Calculated properties

| crystal | symmetry | system | functional | remark | result | measured |
|---|---|---|---|---|---|---|
| ordered Sn0.5Si0.5N | Ima2 | at a pressure of 10 GPa | GLLB-SC | - | computed energy gap 0.72 eV | - |
| TiSi (titanium monosilicide) | P213 | - | HSE06 | - | average DOS within approximately ±0.2 eV of the Fermi level 0.651 states/eV per atom | - |
| B20 manganese monosilicide | - | ε = +1.5% along [001], all other strain components zero | PBEsol | - | average DOS within approximately ±0.2 eV of the Fermi level 0.679 states/eV per atom; spin polarisation in the vicinity of the Fermi level -39.31 %; largest on-site spin moment 0.963 Bohr magnetons; strain energy 2.968 meV atom⁻¹; axial stress under uniaxial loading (tensile positive) 5.892 GPa | unstrained MnSi (B20, P213): ordered moment = 0.4 μB (for Mn, approximate, low-temperature helical phase) |
| MnCrV4 | P4/mmm | biaxial ε∥ = +2.4%, (100) plane | TPSS | - | average DOS within approximately ±0.2 eV of the Fermi level 0.849 states/eV per atom | - |
| IrLi2AgH6 | P-3m1 | biaxial ε∥ = +0.5%, (0001) plane | PBEsol | - | V/N 10.4 Å³ per atom | - |
| Al2NP | R3m | - | rev-vdW-DF2 | - | Hill shear modulus 58.37 GPa; polycrystalline Young's modulus (Hill) 149.1 GPa; elastic tensor component C11 188.4 GPa; elastic tensor component C12 62.40 GPa; elastic tensor component C13 60.95 GPa; elastic tensor component C33 271.3 GPa | - |
| Zn8Y3Ca | R3m | - | PBEsol | doubtful: the average over energy may be far from the value at the Fermi level itself, and can even change the other way | average DOS within approximately ±0.4 eV of the Fermi level 0.583 states/eV per atom | - |
| MnK2Cl4Br2 | I4/mmm | ε = +2.4% along [001], all other strain components zero | PBEsol+DMFT | - | highest long-lived on-site d-electron moment in the paramagnetic (PM) phase 3.262 Bohr magnetons; largest equal-time local magnetic moment of any d shell 3.474 Bohr magnetons | - |